| Crystal | Space group | Case | Method | Density of states within about 0.4 eV of the Fermi level [states/eV per atom] |
|---|---|---|---|---|
| NiCuAl4 | P-3m1 | neutral Ni vacancy, 24-atom cell | r²SCAN-L | 0.383 |